With r²SCAN+rVV10 with HSE06 band edges, we obtain for a Pnma dicobalt silicide (100)/C2/m calcium orthovanadate (100) stack (remark: this method failed a lab check: a barrier's change between two metals on one substrate) an n-type barrier height of 0.805 eV and a p-type barrier height of 4.20 eV.
With r²SCAN, we obtain for La2Ni4ZnGe3 (P-4m2) a density of 7.76 g/cm³, a ΔE vs. competing phases of -4 meV atom⁻¹, a cohesive energy of the solid of 4.59 eV per atom and an electronic DOS g(E_F) of 0.60 per eV per atom.
Calculations on single-layer MoSSe (S side down)/copper(111) with r²SCAN+rVV10 with HSE06 band edges (remark: this method failed a lab check: a barrier's change between two contacts, against spectra) yield an n-type barrier height of 0.358 eV and a p-type barrier height of 1.59 eV.
With r²SCAN+rVV10, we obtain for the I41/amd dimolybdenum nitride (001)/P212121 BeO2H2(011) interface a minimum atom–atom distance between film and substrate of 1.88 angstrom and an interface dipole potential step ΔV of 1.03 eV.
With r²SCAN+rVV10, we obtain for the Im-3m tungsten(110)/F-43m gallium nitride (110) interface (remark: this method failed a lab check: work of separation) a work of interfacial separation of 3.24 J/m2.
Calculations on Zr2Ge (I4/mcm, no. 140) with r²SCAN yield an elastic shear modulus of 90 GPa and a Young's modulus of 219 GPa.
Calculations on an yttrium oxybromide/antimony triiodide van der Waals heterostructure with r²SCAN+rVV10 with HSE06 band edges (remark: this method failed a lab check: barrier for holes) yield a valence band offset E_v(SbI3) − E_v(YOBr) of 1.59 eV.
Calculations on P212121 barium metasilicate (001) on top of Pnnm ruthenium diarsenide (010) with r²SCAN+rVV10 with HSE06 band edges yield a valence band offset E_v(BaSiO3) − E_v(RuAs2) of -1.67 eV and a conduction band offset E_c(BaSiO3) − E_c(RuAs2) of 3.79 eV.
Calculations on P3121 Te(10-10) on I4/mmm K2HgO2(101) with r²SCAN+rVV10 with HSE06 band edges yield a valence band offset E_v(Te) − E_v(K2HgO2) of 1.95 eV and a conduction band offset E_c(Te) − E_c(K2HgO2) of -0.921 eV.
With r²SCAN+U, we obtain for the NiGeTeO6 (0001) surface (P-31c, no. 163) a surface energy γ of 0.82 J/m2.
Calculations on the Fm-3m gold(110)/Fdd2 silver(III) oxide (010) interface with r²SCAN+rVV10 (remark: this method failed a lab check: work of separation) yield a work of interfacial separation of 1.93 J/m2.
With r²SCAN+rVV10, we obtain for the P4/nmm BaHfN2(001)/Cmc21 strontium pyroniobate (010) interface a work of interfacial separation of 0.647 J/m2, a minimum atom–atom distance between film and substrate of 2.61 angstrom and an interface dipole potential step ΔV of -1.76 eV.
With r²SCAN+rVV10, we obtain for P63/mmc Re(10-10) on Pnma BaSi2O5(100) (remark: this method failed a lab check: work of separation) a work of interfacial separation of 0.919 J/m2.
With r²SCAN+rVV10, we obtain for P6/mmm Li3N(11-20) on P4mm BaTiO3(100), fit 2 a work of interfacial separation of 2.90 J/m2, a minimum atom–atom distance between film and substrate of 1.78 angstrom and an interface dipole potential step ΔV of -2.31 eV.
Calculations on the Pm-3m VTc(110)/Pca21 hafnium oxide (110) interface with r²SCAN+rVV10 (remark: this method failed a lab check: work of separation) yield a work of interfacial separation of 2.60 J/m2.
With r²SCAN+rVV10 with HSE06 band edges, we obtain for P63/mmc boron nitride (0001) on top of Pmc21 InGaN2(010) [wurtzite (10-10)] a valence band offset E_v(BN) − E_v(InGaN2) of -0.497 eV and a conduction band offset E_c(BN) − E_c(InGaN2) of 3.43 eV.
Calculations on F-43m gallium nitride (110) on top of Fdd2 Ba3P4(100) with r²SCAN+rVV10 with HSE06 band edges yield a valence band offset E_v(GaN) − E_v(Ba3P4) of -1.62 eV and a conduction band offset E_c(GaN) − E_c(Ba3P4) of 0.318 eV.
Calculations on the P63/mmc manganese arsenide (10-10)/Fm-3m cobalt(100) interface with r²SCAN+rVV10 yield a work of interfacial separation of 2.36 J/m2, a minimum atom–atom distance between film and substrate of 2.22 angstrom and a contact potential across the interface of 0.473 eV.
With r²SCAN+rVV10 with HSE06 band edges, we obtain for a BiITe/copper tungsten sulfide van der Waals heterostructure a conduction band offset E_c(BiITe) − E_c(Cu2WS4) of -0.788 eV.
Calculations on Sc6SiS4 (Cmcm, no. 63) with r²SCAN (remark: the magnetic order is undecided) yield a net spin moment of 0.00 Bohr magnetons per atom.
Calculations on the R-3m NaTmS2(10-14)/P-4m2 AlInP2(100) [zincblende (110)] interface with r²SCAN+rVV10 yield a work of interfacial separation of 0.700 J/m2, a minimum atom–atom distance between film and substrate of 2.38 angstrom and an interface dipole potential step ΔV of -1.52 eV.
With r²SCAN+rVV10 with HSE06 band edges, we obtain for Im-3m Nb(110) on Pnma ScAlO3(100) (remark: this method failed a lab check: a barrier's change between two metals on one substrate) an n-type barrier height of 1.91 eV and a p-type barrier height of 4.62 eV.
With r²SCAN+rVV10, we obtain for the Fd-3m magnesium aluminate (110)/Pnma calcium stannate (001) interface a work of interfacial separation of 2.69 J/m2, a minimum atom–atom distance between film and substrate of 1.79 angstrom and an interface dipole potential step ΔV of 0.398 eV.
Calculations on Pbam Pb3O4(100) on Pm-3m SrTiO3(110) with r²SCAN+rVV10 yield a work of interfacial separation of 1.07 J/m2, a minimum atom–atom distance between film and substrate of 1.97 angstrom and an interface dipole potential step ΔV of 0.0904 eV.